DFT results

NaCa2N6 in Immm
functional: DFT-r2SCAN
formation energy from the elements: -0.44 eV/atom

rucklidgeite (PbBi₂Te₄)
functional: r2SCAN+rVV10
formation energy from the elements: -0.33 eV/atom
experiment: formation enthalpy -168.5 kJ/mol (298 K)